Crystal  Symmetry  Case  Method  Quadrupole coupling constant C_Q(²⁷Al) [MHz]  Spin density integrated over the atom's Voronoi cell [electrons]
wurtzite AlN  P63mc, No. 186  Mg_{Al}–Y_{Al}, charge +1, spin 1, about C1 symmetry, nucleus: Al with 4 N at 1.86 to 1.90 Å, 3.66 Å from the atom with the most spin  DD-PBE0 on HSE06 geometries  4.85  -0.004
theta-Al2O3  -  Hf_{Al}–Va_{O}, charge 0, spin 1/2, on the Al site with 6 O at a mean 1.93 Å and the O site with 3 Al at a mean 1.79 Å, about Cs symmetry, nucleus: Al with 4 O at 1.74 to 1.80 Å, 5.07 Å from the atom with the most spin, mean of 2 alike  PBEsol on HSE06 geometries  5.24  0.004